Simulation summary

crystal & space group & system & method & remark & isotropic ¹¹⁹Sn hyperfine coupling a [MHz] & axial ¹¹⁹Sn hyperfine coupling b (A∥ = a + 2b) [MHz] \\
\hline
low quartz (SiO$_{2}$) & - & copper-tin pair ($\mathrm{Cu_{i}}$–$\mathrm{Sn_{Si}}$), charge 0, spin 1/2, about C1 symmetry, nucleus: Sn with 4 O at 1.96 to 2.11 Å, part of the defect and with the most spin & r2SCAN on HSE06 geometries & this charge is never the stable one; the isotropic part lacks core polarization & -15831 & -197 \\
cassiterite (SnO$_{2}$) & - & scandium on the tin site ($\mathrm{Sc_{Sn}}$), charge +1, spin 1, about C2v symmetry, nucleus: Sn with 6 O at 2.00 to 2.18 Å, 2.18 Å from the atom with the most spin, mean of 2 alike & r2SCAN on HSE06 geometries & the isotropic part lacks core polarization & 68.8 & 2.31 \\
β-Ga$_{2}$O$_{3}$ & C2/m, no. 12 & tin-beryllium pair ($\mathrm{Sn_{Ga}}$–$\mathrm{Be_{Ga}}$), charge +1, spin 1/2, on the Ga site with 4 O at a mean 1.84 Å and the Ga site with 6 O at a mean 2.00 Å, about Cs symmetry, nucleus: Sn with 6 O at 2.02 to 2.09 Å, part of the defect, 3.58 Å from the atom with the most spin & DD-PBE0 on HSE06 geometries & the isotropic part lacks core polarization & 0.41 & -0.59 \\